| Compound | System | Theory | Mode kinetic energy fraction on the defect Si | Squared amplitude of the mode's normalized mass-weighted eigenvector on one Si atom 2.16 Å from the defect's Si | Squared amplitude of the mode's normalized mass-weighted eigenvector on one Si atom 2.19 Å from the defect's Si | Squared amplitude of the mode's normalized mass-weighted eigenvector on one Si atom 2.15 Å from the defect's Si | Inclination to the c axis of the motion of the silicon atom in the defect [degrees] |
|---|---|---|---|---|---|---|---|
| 4H-SiC | (Si<sub>C</sub> + V<sub>C</sub>) complex, 4H polytype, charge +2, C1 symmetry, local vibrational mode: the 2nd highest of 2, in a phonon gap | DFT-r2SCAN | 0.43 | 0.21 | 0.12 | 0.10 | 67 |